Within EV93, SnGe [C2/m] (+1.6% (001) biaxial strain, out-of-plane dimension fixed) is found to have a DOS within ~0.2 eV of E_F of 0.016 states/eV per atom. Within PBEsol, WCoPt6 [Fmmm] is found to have a DOS within ~0.2 eV of E_F of 0.877 states/eV per atom, a spin polarization near the Fermi level of -19.52 % and a highest spin magnetic moment among all atomic sites of 1.681 Bohr magnetons. 1T-Nb2CS2 [P-3m1] (+0.75% shear strain between [1-100] and [0001]) was studied in optB88-vdW, where its DOS within ~0.2 eV of E_F equals 0.306 states/eV per atom. CaSc2Pt3 [P4/mmm] was studied in PBEsol, where its DOS within ~0.2 eV of E_F equals 0.542 states/eV per atom, its G_Hill equals 36.95 GPa, its VRH Young's modulus equals 99.87 GPa, its single-crystal elastic constant C11 equals 139.5 GPa, its single-crystal elastic constant C12 equals 107.0 GPa and its single-crystal elastic constant C13 equals 88.39 GPa. Within HSE06, Mg2RhAl3 [R-3m] (at 10 GPa) is found to have a DOS within ~0.2 eV of E_F of 0.256 states/eV per atom. Within HSE06, CaLaSe2 [P4/mmm] is found to have a DOS within ~0.2 eV of E_F of 0.256 states/eV per atom, an average electron speed at the Fermi level of 8.841 10⁵ m/s, a G_Hill of 36.42 GPa, a VRH Young's modulus of 91.68 GPa, a single-crystal elastic constant C11 of 110.2 GPa and a single-crystal elastic constant C12 of 62.38 GPa. Hf2Nb3N4 [P-3m1] was studied in rVV10, where its DOS within ~0.2 eV of E_F equals 0.334 states/eV per atom. U2NiZnSn2 [P-6m2] ((0001) in-plane biaxial strain of +1%) was studied in HSE06, where its DOS within ~0.2 eV of E_F equals 0.568 states/eV per atom and its spin polarization near the Fermi level equals 18.90 %.